Computed values

Calculations on the Cs2NbBr2I4 (110) surface in #12 (d_slab = 6.8 Å) with PBEsol yield a density of states within about 0.2 eV of the Fermi level of 1.214 states/eV per atom. Calculations on the (100) surface of In3AsSb2 in Cmc21 (8.7 Å film) with WC yield a density of states within about 0.2 eV of the Fermi level of 0.353 states/eV per atom. Calculations on the HfNb2Sn (100) surface in #11 (d_slab = 4.2 Å) with HSE12 yield a density of states within about 0.2 eV of the Fermi level of 0.676 states/eV per atom. Calculations on the Mn2Co3Si (010) surface in #65 (d_slab = 17.9 Å) with HSE06 yield a density of states within about 0.2 eV of the Fermi level of 0.323 states/eV per atom, a spin polarisation near the Fermi level of -2.12 % and a largest spin moment on one atom of 3.957 μB. Calculations on a (010) film of Fe2Zr3Si4 (about 8 Å thick (on the ordered crystal's own axes), with Co for the outermost Fe) with r²SCAN yield a density of states within about 0.2 eV of the Fermi level of 0.502 states/eV per atom, a spin polarisation near the Fermi level of -11.98 % and a largest spin moment on one atom of 1.789 μB. Calculations on CoNi2Zn in #139 with HSE12 yield a density of states within about 0.2 eV of the Fermi level of 0.281 states/eV per atom, a spin polarisation near the Fermi level of -19.54 % and a largest spin moment on one atom of 2.113 μB. Calculations on the TaCoNiSi3 (11-20) surface in #160 (d_slab = 3.9 Å) with r²SCAN yield a density of states within about 0.2 eV of the Fermi level of 0.493 states/eV per atom. Calculations on MnGaAl2 in I4/mmm with r²SCAN yield a density of states within about 0.2 eV of the Fermi level of 0.388 states/eV per atom, a mean Fermi velocity of 4.844 10⁵ m/s, a spin polarisation near the Fermi level of 0.89 % and a largest spin moment on one atom of 2.832 μB. With r2SCAN+SOC, we obtain for the CaMg4La5 (110) surface in #123 (d_slab = 11.1 Å) (remark: doubtful) a density of states within about 0.2 eV of the Fermi level of 1.164 states/eV per atom. With SOGGA, we obtain for the AgCuAl (100) surface in #11 (d_slab = 8.2 Å) a density of states within about 0.2 eV of the Fermi level of 0.317 states/eV per atom. With HSE06, we obtain for Y2RuCo in #225 a density of states within about 0.2 eV of the Fermi level of 0.388 states/eV per atom and a mean Fermi velocity of 8.123 10⁵ m/s. With HISS, we obtain for the Y3CuZn2 (101) surface in #123 (d_slab = 6.6 Å) a density of states within about 0.2 eV of the Fermi level of 0.817 states/eV per atom. Calculations on the Y3Au2Ag3 (10-10) surface in #189 (d_slab = 19.1 Å) with HSE06 yield a density of states within about 0.2 eV of the Fermi level of 0.507 states/eV per atom. With HSEsol, we obtain for the CaLa4Y (110) surface in #123 (d_slab = 10.4 Å) a density of states within about 0.2 eV of the Fermi level of 1.203 states/eV per atom. With LDA, we obtain for the (100) surface of NbRu3 in I4/mmm (5.8 Å film) a density of states within about 0.2 eV of the Fermi level of 1.428 states/eV per atom. Calculations on La2AuZnSi2 in #187 with HSE06 yield a density of states within about 0.2 eV of the Fermi level of 0.650 states/eV per atom. Calculations on the Ca4Ag2Ga (0001) surface in #166 (d_slab = 8.3 Å) with HISS yield a density of states within about 0.2 eV of the Fermi level of 0.583 states/eV per atom. With PBEsol, we obtain for the MoRh (110) surface in #123 (d_slab = 5.8 Å) a density of states within about 0.2 eV of the Fermi level of 1.288 states/eV per atom. Calculations on a (10-10)-oriented film of Pd2AuCuSn4 (~11 Å thick) with optPBE-vdW yield a density of states within about 0.2 eV of the Fermi level of 0.513 states/eV per atom. With WC, we obtain for the Heusler HfNi2Al (110) surface in #225 (d_slab = 8.5 Å) a density of states within about 0.2 eV of the Fermi level of 0.568 states/eV per atom. With HSE06, we obtain for the Mo2Ru3Ni (11-20) surface in #187 (d_slab = 6.8 Å) a density of states within about 0.2 eV of the Fermi level of 0.489 states/eV per atom, a spin polarisation near the Fermi level of -7.22 % and a largest spin moment on one atom of 1.123 μB. With r²SCAN, we obtain for the (010) surface of CoAu5In4 in Cm (6.6 Å film) a density of states within about 0.2 eV of the Fermi level of 0.394 states/eV per atom, a spin polarisation near the Fermi level of -3.72 % and a largest spin moment on one atom of 1.974 μB. Calculations on a (10-10)-oriented film of TiV2 (approximately 13 Å thick, with Nb on the outermost V sites) with r²SCAN yield a density of states within about 0.2 eV of the Fermi level of 1.639 states/eV per atom. With HSE06, we obtain for the (11-20) surface of Ti2NbMoC4 in R-3m (7.7 Å film) a density of states within about 0.2 eV of the Fermi level of 0.304 states/eV per atom. Calculations on a (101)-oriented film of Zr6C2N (approximately 10 Å in thickness, {301}-oriented with respect to the parent tetragonal axes) with v2-sregTM yield a density of states within about 0.2 eV of the Fermi level of 0.725 states/eV per atom. With HSE06, we obtain for the L21 TaNi2Al (110) surface (d_slab = 8.4 Å) a density of states within about 0.2 eV of the Fermi level of 0.405 states/eV per atom. Calculations on CuZn8 in #139 with rMS-RPBEl yield a density of states within about 0.2 eV of the Fermi level of 0.319 states/eV per atom. Calculations on an ultrathin sheet of FeCoTe4 in #10 (2-layer slab) with HSE06 yield a density of states within about 0.2 eV of the Fermi level of 0.250 states/eV per atom, a spin polarisation near the Fermi level of 5.79 % and a largest spin moment on one atom of 2.807 μB. Calculations on the YNiGa (010) surface in #62 (d_slab = 4.2 Å) with rev-vdW-DF2 yield a density of states within about 0.2 eV of the Fermi level of 0.877 states/eV per atom. Calculations on the (10-10) surface of PtTe in P63/mmc (14.6 Å film) with r²SCAN yield a density of states within about 0.2 eV of the Fermi level of 0.526 states/eV per atom. With r²SCAN, we obtain for the Rh3Al4 (10-11) surface in #166 (d_slab = 10.7 Å) a density of states within about 0.2 eV of the Fermi level of 0.458 states/eV per atom. Calculations on NbNi2Al in P4/mmm with optB88-vdW yield a density of states within about 0.2 eV of the Fermi level of 0.686 states/eV per atom and a mean Fermi velocity of 4.251 10⁵ m/s.